Calculations on V2O5 (P4122) with r²SCAN+U yield a magnetic moment of 0.0 μ_B/atom.
Calculations on Li4MoFe8 (I4/m) with r2SCAN yield an incompressibility of 70 GPa.